When an O atom (bonded to 1 Ga and 2 Zn at 1.82 to 2.01 Å) in amorphous In-Ga-Zn oxide (In:Ga:Zn = 1:4:1) (defect-free, quenched sample 3) is calculated with r2SCAN with semicore states (remark: such values missed their lab check; a learned potential made the glass), the quadrupole coupling C_Q of ¹⁷O is -3.28 MHz. We ran LAK on r2SCAN geometries on an O atom (bonded to 2 In, 1 Ga and 1 Zn at 1.86 to 2.39 Å) in amorphous In-Ga-Zn-O (In:Ga:Zn = 2:3:1) (pristine structure from quench run 4) (remark: such values missed their lab check; a learned potential made the glass) and found that its quadrupole coupling C_Q of ¹⁷O is 3.36 MHz.